Simulation summary

Within transition-state theory on HSE06-D3(BJ)//r2SCAN+rVV10 with a ωB97M-V cluster correction, the etch step (*O)3Si(OH) + H2O(g) + H2O(g) → (*O)2Si(OH)2 + *OH + H2O(g) (H2O breaking the Si-O back bond, with a second H2O as the proton's relay) on amorphous SiO2 with a free OH density of 1.4 nm⁻² (initial d(Si-O) = 1.62, 1.63, 1.65, 1.66 Å at the reacting Si, 1.66 Å bond broken, cell area 1.45 nm²) (remark: r2SCAN+rVV10 missed its lab check on barriers; one patch of a glass that a learned potential made; one site of one small amorphous model; the barrier may be largely the molecule's release from another site; the surface is metastable, as it has a lower form) is found to have a log₁₀[k(25 °C)/s⁻¹] for reaction from the adsorbed complex of 4.1, a log₁₀[k(250 °C)/s⁻¹] for reaction from the adsorbed complex of 7.4 and a log₁₀[k(600 °C)/s⁻¹] for reaction from the adsorbed complex of 9.2.
Within DFT (r2SCAN), an O atom (bonded to 3 Ga; 3.14 Å from the defect) at an O vacancy (charge 0; the missing O was bonded to 2 Ga and 1 Zn; nearest metals Zn at 1.3 Å, Ga at 1.6 Å, Ga at 2.8 Å, Ga at 3.2 Å and Ga at 3.5 Å) in amorphous Ga-Zn oxide (Ga:Zn = 2:1) (remark: not checked against measurements; a learned potential made the glass; includes a lasting rearrangement of the glass; with the core hole its sign may differ) is found to have an O 1s XPS binding energy shift (initial-state approximation) referenced to the mean of all O sites in the defect-free film of 0.43 eV and an initial-state oxygen 1s core-electron binding energy minus that of the same atom without the defect of -0.38 eV.
The C_Al–C_O complex in alpha-Al2O3 (R-3c, No. 167) (charge 0, spin 1/2, about C1 symmetry, nucleus: O with 1 C at 1.37 Å and 3 Al at 2.00 to 2.16 Å, 2.36 Å from the atom with the most spin) was studied in r2SCAN on HSE06 geometries (remark: in a test radical the isotropic part was over 25% off the all-electron value), where its ¹⁷O A_iso equals -15.8 MHz and its anisotropic part b of the ¹⁷O hyperfine interaction (A∥ = a_iso + 2b) equals -6.43 MHz.
The N_O defect in ordered Hf0.5Zr0.5O2 (Pc, No. 7) (at an O site coordinated by 2 Hf and 2 Zr (mean distance 2.19 Å), magnetic moment 0 μB in charge state +7 and 1 μB in charge state +6, metastable configuration in charge state +6) was studied in DD-r2SCAN (remark: it has rearranged away from the named sites; one charge is never the lowest (negative U); an unsure charge correction; a lower structure may be missing; such values missed their lab check), where its vertical emission energy for radiative capture of an electron by the defect in charge state +7 equals 1.16 eV and its vertical defect-to-conduction-band transition energy, initial charge +6 equals 3.45 eV.